Calculations on a substitutionally disordered alloy of In0.25V1.75O3 in C2/c, #15 with r2SCAN+U yield a formation energy per atom of -2.42 eV/atom.

Calculations on Y-site La in A-type O3Y2 in P-3m1, #164 with HSE06 yield a (+/2+) double donor level above the valence band of 0.27 eV, a (+/2+) double donor level below the conduction band of 5.47 eV, a (0/+) donor level above the valence band of 0.31 eV, a (0/+) donor level below the conduction band of 5.43 eV, a (-/0) acceptor level above the valence band of 5.51 eV and a (-/0) acceptor level below the conduction band of 0.24 eV.

Calculations on an Au interstitial defect in ferroelectric orthorhombic HfO2 (optimal growth conditions for forming the defect) with r2SCAN with HSE06 band edges (remark: further charges may be stable) yield a formation energy with the Fermi level at midgap of 7.37 eV.

With r2SCAN, we obtain for a substitutionally disordered alloy of ZnTe0.022O0.978 in F-43m, #216 an average Zn–O bond length of 1.98 Å and an average Zn–Te bond length of 2.48 Å.

Calculations on Ca4MgN in Cmcm, #63 with r2SCAN+rVV10 yield a closest Ca–N contact distance of 2.33 Å and a closest Ca–Mg contact distance of 3.42 Å.

Calculations on an O-site vacancy in C15H12Br2N2O3 in Cc, #9 (lattice site 4a (0.46 0.21 0.63), host decomposition products as atomic reservoirs) with r2SCAN+rVV10 with HSE06 band edges (remark: Its formation energy is below zero at every Fermi level, so either the crystal takes up this defect in bulk, or a competing phase that would limit it isn't listed) yield a formation energy with the Fermi level at midgap of -0.31 eV.

Calculations on interstitial N in sinoite (N2OSi2) with DD-RSH-CAM yield a ZPL for capture of a valence-band hole (initial charge state -1) of 4.54 eV, a lattice relaxation energy for hole capture by the -1 charge state of 2.29 eV, a PL band maximum ħω_max for radiative capture of a VBM hole in charge state -1 of 2.24 eV and an emission linewidth at room temperature for hole capture by the -1 charge state of 1.08 eV.

With r2SCAN, we obtain for the B2Ir2Sr(010) surface in Fddd, #70 (top layer B, then SrIr2) a work function of 3.98 eV.